Crystal; Symmetry; Method; Result
In2Ga2AlN5; Imm2; PET-OMAD-S+D3(BJ) (machine-learned potential); "polycrystalline shear modulus in the Voigt-Reuss-Hill approximation 77.04 GPa; Hill-averaged Young's modulus 200.1 GPa; ν_VRH 0.299; empirically estimated Vickers hardness 11.63 GPa; polycrystalline longitudinal sound velocity 6.574 km/s; polycrystalline transverse sound velocity 3.523 km/s"
Cu2Al2SeSTe2; C2; PET-OMat-S (machine-learned potential); "polycrystalline shear modulus in the Voigt-Reuss-Hill approximation 25.96 GPa; Hill-averaged Young's modulus 67.68 GPa; highest zone-center phonon frequency of the computed cell 365.6 1/cm; mixing energy relative to CuAlSTe and CuAlSeTe in the I212121 structure -1.432 meV atom⁻¹; ν_VRH 0.303; polycrystalline longitudinal sound velocity 4.410 km/s"
cubic HgF₂; Fm3̄m; GGA-PBEsol; "polycrystalline shear modulus in the Voigt-Reuss-Hill approximation 15.83 GPa; Hill-averaged Young's modulus 45.17 GPa; elastic stiffness constant C11 152.4 GPa; elastic stiffness constant C12 77.47 GPa; elastic stiffness constant C44 8.11 GPa; highest zone-center phonon frequency of the computed cell 363.8 1/cm"
trigonal VZr₂C₃; P3̄m1; PET-OMAD-S (machine-learned potential); "polycrystalline shear modulus in the Voigt-Reuss-Hill approximation 170.4 GPa; Hill-averaged Young's modulus 414.5 GPa; elastic stiffness constant C11 463.1 GPa; elastic stiffness constant C12 125.8 GPa; elastic stiffness constant C13 144.2 GPa; elastic stiffness constant C33 439.0 GPa"
trigonal AgRbSiF₆; P312; PET-MAD-S 1.6 (machine-learned potential); "polycrystalline shear modulus in the Voigt-Reuss-Hill approximation 7.34 GPa; Hill-averaged Young's modulus 20.24 GPa; elastic stiffness constant C11 57.61 GPa; elastic stiffness constant C12 48.49 GPa; elastic stiffness constant C13 16.37 GPa; elastic stiffness constant C33 23.23 GPa"
tetragonal Al₄Cu₅Ta; P4/mmm; PET-OMat-S (machine-learned potential); "polycrystalline shear modulus in the Voigt-Reuss-Hill approximation 41.99 GPa; Hill-averaged Young's modulus 114.0 GPa; elastic stiffness constant C11 158.1 GPa; elastic stiffness constant C12 119.9 GPa; elastic stiffness constant C13 124.9 GPa; elastic stiffness constant C33 148.5 GPa"
monoclinic Zr₂TiS₂Se₄; C2/m; rVV10; "polycrystalline shear modulus in the Voigt-Reuss-Hill approximation 23.18 GPa; Hill-averaged Young's modulus 57.61 GPa; highest zone-center phonon frequency of the computed cell 296.7 1/cm; ν_VRH 0.242"
Sc2SeTe2; R-3m; rVV10; "polycrystalline shear modulus in the Voigt-Reuss-Hill approximation 20.85 GPa; Hill-averaged Young's modulus 51.85 GPa; elastic stiffness constant C11 80.13 GPa; elastic stiffness constant C12 20.91 GPa; elastic stiffness constant C13 15.05 GPa"